Calculated properties

When the reaction HfNF* → HfN* + F* on Hf/N-terminated HfN(100) is calculated with harmonic transition-state theory on optB88-vdW//rev-vdW-DF2 (remark: the same calculation in rev-vdW-DF2 missed its lab check on barriers), the log10 k$_f$(200 °C) in s⁻¹ is 1.0, the log10 k$_f$(300 °C) in s⁻¹ is 3.0, the log10 k$_f$(400 °C) in s⁻¹ is 4.5 and the log10 of the reverse rate coefficient in s⁻¹ per surface site at 300 °C, for unit coverages of the reacting species is 6.2.
When the reaction Ru(cymene)(tmm)* → Ru(cyclo[C(CH(CH3)2)CHCHC(CH2)CHCH])(tmm)* + H* on Ru(0001) precovered with 7.5 CO per nm² (1.59 nm² cell, cymene: p-cymene, tmm: trimethylenemethane) is calculated with harmonic transition-state theory on rev-vdW-DF2 (remark: this method missed its lab check on clean surfaces' barriers; may be too fast, as any rise to the separated fragments isn't counted), the log10 k$_f$(200 °C) in s⁻¹ is 7.6, the log10 k$_f$(300 °C) in s⁻¹ is 8.3 and the log10 k$_f$(400 °C) in s⁻¹ is 8.8.
When the step AlI$_3$* + CuI* → AlI$_4$* + Cu* on θ-CuAl$_2$(101) terminated by Al/Cu is calculated with harmonic transition-state theory on optB88-vdW//rev-vdW-DF2 (remark: the same calculation in rev-vdW-DF2 missed its lab check on barriers; further bonds break past the saddle), the base-10 logarithm of the per-site forward rate constant in s⁻¹ at 200 °C and unit coverages is 4.6, the base-10 logarithm of the per-site forward rate constant in s⁻¹ at 300 °C and unit coverages is 6.0, the base-10 logarithm of the per-site forward rate constant in s⁻¹ at 400 °C and unit coverages is 7.1 and the log10 of the reverse rate coefficient in s⁻¹ per surface site at 300 °C, for unit coverages of the reacting species is 13.1.
When the reaction Ir(EtCp)* + H* → Ir* + EtCpH* on Ir(100) (EtCpH: 1-ethylcyclopentadiene) is calculated with harmonic transition-state theory on RPBE//rev-vdW-DF2 (remark: only an estimate, as no saddle converged), the base-10 logarithm of the per-site forward rate constant in s⁻¹ at 200 °C and unit coverages is -20.7, the base-10 logarithm of the per-site forward rate constant in s⁻¹ at 300 °C and unit coverages is -14.6, the base-10 logarithm of the per-site forward rate constant in s⁻¹ at 400 °C and unit coverages is -10.4 and the log10 of the reverse rate coefficient in s⁻¹ per surface site at 300 °C, for unit coverages of the reacting species is -1.7.
When adsorbed AlClI$_2$ → adsorbed AlClI + adsorbed I on η2-CuAl(001) with Al/Cu termination, lattice axes labelled so that b < c < a is calculated with harmonic transition-state theory on RPBE//rev-vdW-DF2, the log10 k$_f$(200 °C) in s⁻¹ is 9.2, the log10 k$_f$(300 °C) in s⁻¹ is 9.8, the log10 k$_f$(400 °C) in s⁻¹ is 10.3, the log10 of the reverse rate coefficient in s⁻¹ per surface site at 300 °C, for unit coverages of the reacting species is 10.6 and the base-10 logarithm of the reactive sticking coefficient at 300 °C is 0.0.
When the reaction Al(iPr-amd)Cl* → Al(iPr-amd)* + Cl* on Al-terminated NiAl(100) (iPr-amd: N,N'-diisopropylacetamidinate) is calculated with harmonic transition-state theory on RPBE//rev-vdW-DF2, the log10 k$_f$(200 °C) in s⁻¹ is 5.2, the log10 k$_f$(300 °C) in s⁻¹ is 6.5, the log10 k$_f$(400 °C) in s⁻¹ is 7.4 and the log10 of the reverse rate coefficient in s⁻¹ per surface site at 300 °C, for unit coverages of the reacting species is 7.5.
We ran harmonic transition-state theory on optB88-vdW//rev-vdW-DF2 on the dissociation of adsorbed Si$_2$H$_6$ into adsorbed SiH$_3$SiH$_2$ and H on Co/Si-terminated CoSi(100) with 8.5 preadsorbed Cl atoms per nm² (in-plane cell area 1.17 nm²) (remark: the same calculation in rev-vdW-DF2 missed its lab check on clean surfaces' barriers; the surface itself rearranges; it may split as it lands; the layer rearranges into a higher form than its reference, and a lower one may exist) and found that its log10 k$_f$(200 °C) in s⁻¹ is -5.9, its log10 k$_f$(300 °C) in s⁻¹ is -3.0 and its log10 k$_f$(400 °C) in s⁻¹ is -0.9.
When the surface reaction CH$_2$CO* → CH$_2$* + CO* on the (011) face of MnP-type RhSi (lattice axes ordered b < a < c) with Si termination and 15.2 preadsorbed Si per nm² (in-plane cell area 1.58 nm²) is calculated with harmonic transition-state theory on r2SCAN+rVV10//rev-vdW-DF2 (remark: the same calculation in rev-vdW-DF2 missed its lab check on clean surfaces' barriers), the log10 k$_f$(200 °C) in s⁻¹ is -6.6, the log10 k$_f$(300 °C) in s⁻¹ is -3.0, the log10 k$_f$(400 °C) in s⁻¹ is -0.5 and the base-10 logarithm of the reactive sticking coefficient at 300 °C is -2.4.
When the reaction SiF(CH3)3* → SiF(CH3)2* + CH3* on W(110) is calculated with harmonic transition-state theory on RPBE//rev-vdW-DF2 (remark: a lower path, on which other bonds change too, may exist; only an estimate, as no saddle converged; the reactant is unbound in this method, so this means little), the log10 k$_f$(200 °C) in s⁻¹ is -5.4, the log10 k$_f$(300 °C) in s⁻¹ is -2.4 and the log10 k$_f$(400 °C) in s⁻¹ is -0.4.
When the reaction SiFI3* → SiI3* + F* on Si-terminated hexagonal MoSi2(10-11) is calculated with harmonic transition-state theory on optB88-vdW//rev-vdW-DF2 (remark: the same calculation in rev-vdW-DF2 missed its lab check on barriers), the log10 k$_f$(200 °C) in s⁻¹ is 1.8, the log10 k$_f$(300 °C) in s⁻¹ is 3.7, the log10 k$_f$(400 °C) in s⁻¹ is 5.0 and the base-10 logarithm of the reactive sticking coefficient at 300 °C is -6.9.
We ran harmonic transition-state theory on RPBE//rev-vdW-DF2 on the reaction Al(acac)I* → Al(acac)* + I* on Al-terminated Ni2Al3(10-11) (acac: acetylacetonate) (remark: the saddle is mainly another motion than the bond's breaking) and found that its log10 k$_f$(200 °C) in s⁻¹ is 8.6, its log10 k$_f$(300 °C) in s⁻¹ is 9.3, its log10 k$_f$(400 °C) in s⁻¹ is 9.9 and its log10 of the reverse rate coefficient in s⁻¹ per surface site at 300 °C, for unit coverages of the reacting species is 8.0.
We ran harmonic transition-state theory on RPBE//rev-vdW-DF2 on the reaction SiH4* + F* → SiH3* + HF* on Si-terminated IrSi(011) (axes b < a < c) precovered with 5.1 F per nm² (in-plane cell area 1.57 nm²) (remark: an adsorbed state may be short-lived; it may split as it lands; the surface itself rearranges; the layer rearranges into a higher form than its reference, and a lower one may exist; the barrier may be too high, as the path starts above the reactants' lowest state; DFT didn't follow the whole path) and found that its base-10 logarithm of the per-site forward rate constant in s⁻¹ at 200 °C and unit coverages is -1.2, its base-10 logarithm of the per-site forward rate constant in s⁻¹ at 300 °C and unit coverages is 1.1 and its base-10 logarithm of the per-site forward rate constant in s⁻¹ at 400 °C and unit coverages is 2.7.